DFT results

formula  space group  system  theory  remark  result
beta-Si3N4  -  Si-site B  r2SCAN with HSE06 band edges  the host's gap may be too narrow; this method missed its lab check  transition level ε(0/-) measured from the VBM 1.03 eV; transition level ε(0/-) measured down from the CBM 4.74 eV
Zn on Sn's site in free-standing monolayer 1T-SnSe2  -  -  r2SCAN+rVV10 with spin–orbit coupling  depends on the cell's size; the same atoms are lower as another defect; such values missed their lab check  transition level ε(+/0) measured from the VBM 0.52 eV; transition level ε(+/0) measured down from the CBM 0.55 eV; position of the +1/0 defect transition level relative to E_vac -5.77 eV
2H-MoS2  -  Mo-site Zr  r2SCAN+rVV10 with HSE06 band edges  less sure for a partly filled d or f shell  transition level ε(0/-) measured from the VBM 0.37 eV; transition level ε(0/-) measured down from the CBM 1.10 eV; transition level ε(-/2-) measured from the VBM 0.79 eV; transition level ε(-/2-) measured down from the CBM 0.69 eV
C-doped puckered GeSe monolayer, C on the Se sublattice, free-standing  -  -  dielectric-dependent range-separated hybrid r2SCAN  such values missed their lab check  transition level ε(0/-) measured from the VBM 1.41 eV; transition level ε(0/-) measured down from the CBM 1.25 eV; position of the 0/-1 defect transition level relative to E_vac -4.11 eV; transition level ε(-/2-) measured from the VBM 2.22 eV; transition level ε(-/2-) measured down from the CBM 0.43 eV; position of the -1/-2 defect transition level relative to E_vac -3.29 eV
intralayer interstitial Mo in free-standing monolayer MoTe2 (2H phase)  -  -  r2SCAN+rVV10  such values missed their lab check  transition level ε(0/-) measured from the VBM 1.10 eV; transition level ε(0/-) measured down from the CBM 0.07 eV; position of the 0/-1 defect transition level relative to E_vac -3.97 eV; transition level ε(-/2-) measured from the VBM 1.64 eV; transition level ε(-/2-) measured down from the CBM -0.46 eV; position of the -1/-2 defect transition level relative to E_vac -3.44 eV
MgO  Fm-3m  H interstitial, ground-state structure at each charge state q  DD-r2SCAN  not checked against measurements  transition level ε(+/-) measured from the VBM 6.05 eV; pressure dependence of the (+1/-1) level above E_V, d(E_T − E_V)/dP 20 meV/GPa; pressure derivative of the (+1/-1) level depth below the conduction-band minimum 44 meV/GPa
3C-SiC  -  C-site Li  HSE06 hybrid DFT  a charge may not be stable  transition level ε(3+/2+) measured from the VBM 1.35 eV; transition level ε(3+/2+) measured down from the CBM 0.88 eV; transition level ε(2+/+) measured from the VBM 1.52 eV; transition level ε(2+/+) measured down from the CBM 0.71 eV
hexagonal BN  -  B-site Ru  G0W0 from r2SCAN + r2SCAN+rVV10 relaxation energies  less sure for a partly filled d or f shell; the host's gap may be too narrow; not converged with the cell's size; not checked against measurements  transition level ε(+/0) measured from the VBM 2.19 eV; transition level ε(0/-) measured from the VBM 3.76 eV; transition level ε(-/2-) measured from the VBM 5.61 eV
wurtzite BeO  P63mc  vacancy of Be next to interstitial H, in its lowest form at each charge  r2SCAN meta-GGA  not checked against measurements  transition level ε(0/-) measured from the VBM 0.98 eV; pressure dependence of the (0/-1) level above E_V, d(E_T − E_V)/dP 3 meV/GPa; pressure derivative of the (0/-1) level depth below the conduction-band minimum 46 meV/GPa
GeSi3  P-4m2  Si-site Rh, ordered alloy, 1c site with 4 Si nearest neighbors at an average distance of 2.36 Å  DD-RSH-CAM  less sure for a partly filled d or f shell; a charge may not be stable; this method missed its lab check  transition level ε(+/0) measured from the VBM 0.43 eV; transition level ε(+/0) measured down from the CBM 0.46 eV; transition level ε(0/-) measured from the VBM 0.64 eV; transition level ε(0/-) measured down from the CBM 0.25 eV
α-GaN  -  O interstitial, ground-state structure at each charge state q  HSE06 hybrid DFT  the same atoms are lower as another defect; not checked against measurements  transition level ε(+/0) measured from the VBM 1.15 eV; pressure dependence of the (+1/0) level above E_V, d(E_T − E_V)/dP -12 meV/GPa; pressure derivative of the (+1/0) level depth below the conduction-band minimum 50 meV/GPa
HfZrO4  P2_1  O-site H, ordered alloy, substitution at a 2a site surrounded by 2 zirconium, 1 hafnium and 1 oxygen atoms, on average 2.21 Å away  G0W0 from r2SCAN + r2SCAN relaxation energies  the carriers may be the host's own; a charge may not be stable; the host's gap may be too narrow; the carriers probably lie mostly on the host's atoms; not converged with the cell's size; not checked against measurements  transition level ε(+/0) measured from the VBM 5.18 eV; transition level ε(0/-) measured from the VBM 4.94 eV
B substituting for Se in free-standing monolayer 1T-PtSe2  -  -  r2SCAN+rVV10  such values missed their lab check  transition level ε(+/0) measured from the VBM 0.04 eV; transition level ε(+/0) measured down from the CBM 1.54 eV; position of the +1/0 defect transition level relative to E_vac -5.91 eV; transition level ε(0/-) measured from the VBM 0.82 eV; transition level ε(0/-) measured down from the CBM 0.76 eV; position of the 0/-1 defect transition level relative to E_vac -5.13 eV
monoclinic ZrO2  P2_1/c  Zr-site Si, net spin moment: 1 μB for charge +1, 0 μB for charge 0, metastable defect configuration for charge +1  r2SCAN meta-GGA  this method missed its lab check  transition level ε(+/0) measured from the VBM 0.05 eV; transition level ε(+/0) measured down from the CBM 4.10 eV
corundum (Al2O3)  -  Ru interstitial, total spin moment of 2 μB in the +4 charge state and 1 μB in the +3 charge state  HSE06 hybrid DFT  the same atoms are lower as another defect; it has rearranged away from the named sites; an unsure charge correction  transition level ε(4+/3+) measured from the VBM 1.00 eV; transition level ε(4+/3+) measured down from the CBM 7.12 eV
Ti adatom defect on a suspended 1T-PtS2 monolayer  -  -  r2SCAN+rVV10 with spin–orbit coupling  one charge is never the lowest in HSE06 (negative U); such values missed their lab check  transition level ε(2+/+) measured from the VBM -0.37 eV; transition level ε(2+/+) measured down from the CBM 2.39 eV; position of the +2/+1 defect transition level relative to E_vac -6.97 eV
Cr on W's site beside a vacancy of S in free-standing monolayer 2H-WS2  -  -  HSE06 hybrid DFT  such values missed their lab check  transition level ε(-/2-) measured from the VBM 2.75 eV; transition level ε(-/2-) measured down from the CBM -0.39 eV; position of the -1/-2 defect transition level relative to E_vac -3.36 eV
NH on S's site in free-standing monolayer 1T-SnS2  -  -  dielectric-dependent range-separated hybrid r2SCAN  the defect holds the carrier little better than the perfect sheet does; such values missed their lab check  transition level ε(2+/0) measured from the VBM 0.51 eV; transition level ε(2+/0) measured down from the CBM 3.08 eV; position of the +2/0 defect transition level relative to E_vac -7.52 eV
sellaite (MgF2)  -  Mg-site P  G0W0 from r2SCAN + r2SCAN relaxation energies  the host's gap may be too narrow; not converged with the cell's size; not checked against measurements  transition level ε(+/0) measured from the VBM 8.21 eV
bismuth atom replacing selenium in a free-standing 2H-MoSe2 monolayer  -  -  HSE06 hybrid DFT  such values missed their lab check  transition level ε(0/-) measured from the VBM 0.84 eV; transition level ε(0/-) measured down from the CBM 1.14 eV; position of the 0/-1 defect transition level relative to E_vac -4.88 eV
CuAu-I GaAlAs2  -  O interstitial, alloy with ordered site occupancies  DD-RSH-CAM  a lower state may be missing; this method missed its lab check  transition level ε(0/2-) measured from the VBM 1.22 eV; transition level ε(0/2-) measured down from the CBM 0.82 eV
C  Fd-3m  B on C's site next to Mg on C's site, in its lowest form at each charge  r2SCAN meta-GGA  -  transition level ε(0/-) measured from the VBM 1.71 eV; pressure dependence of the (0/-1) level above E_V, d(E_T − E_V)/dP 2 meV/GPa; pressure derivative of the (0/-1) level depth below the conduction-band minimum 3 meV/GPa
ScAl7N8  Cm  Sc-site Zn, alloy with ordered site occupancies  DD-RSH-CAM  this method missed its lab check  transition level ε(0/-) measured from the VBM 1.66 eV; transition level ε(0/-) measured down from the CBM 4.35 eV
InGaZnO4  P2/m  O-site P, ordered cations, ground-state configuration in each charge state  HSE06 hybrid DFT  its two charges lie on unlike sites or axes; not checked against measurements  transition level ε(+/-) measured from the VBM 2.58 eV; pressure dependence of the (+1/-1) level above E_V, d(E_T − E_V)/dP -10 meV/GPa; pressure derivative of the (+1/-1) level depth below the conduction-band minimum 33 meV/GPa